Q: What does DFT (PBE) give for SnPbAg2S4 (C2/m, No. 12)?
A: The density of states N(E) averaged over approximately EF ± 0.2 eV is 0.231 states/eV per atom.

Q: What does DFT (PBE) give for BaSiSO6 (F-43m, No. 216)?
A: The frequency of the lowest Γ-point optical mode (negative values denote imaginary frequencies) is -411.0 cm^-1.

Q: What does PBE+D3(BJ) give for tetradymite-type Sb2SeTe2 (R-3m, No. 166) (+2.25% uniaxial deformation along [11-20])?
A: The strain energy is 2.625 meV per atom and the tension-positive uniaxial stress is 1.256 GPa.

Q: What does PET-OMAD-S+D3(BJ) (machine-learned potential) give for Mo2S3Se (P3m1, No. 156) (-1.5% biaxial strain parallel to (0001))?
A: The volume per atom is 16.4 Å3/atom.